Simulation summary

* monoclinic HfO2 (P21/c, No. 14), pair made of a S dopant on an O site and a F dopant on an O site (S_O–F_O), charge 0, spin 1/2, on the O site with 3 Hf at a mean 2.08 Å and the O site with 3 Hf at a mean 2.08 Å, about C1 symmetry, nucleus: Hf with 5 O at 2.12 to 2.20 Å, 1 F at 2.30 Å and 1 S at 2.40 Å, with the most spin: DD-PBE0 on HSE06 geometries (remark: hardly checked against measurements for such a metal; this charge is never the stable one; the orbital term is left out, and may be large; the isotropic part lacks core polarization) isotropic hyperfine coupling constant of ¹⁷⁷Hf -34.2 MHz, axial part (A∥ − A_iso)/2 of the ¹⁷⁷Hf hyperfine tensor -6.84 MHz